Computed values

When Cs2SrMg2S4 in C2/m (-1.6% biaxial strain in the (001) plane) is calculated with r2SCAN meta-GGA, the mean atomic volume is 29.2 Å³/atom.

We ran r2SCAN meta-GGA on Hf₂InC in R3m and found that its in-plane ρ0 × λ (⊥ c) is 16.15 10⁻¹⁶ Ω m² and its ρ0λ along c is 180.7 10⁻¹⁶ Ω m².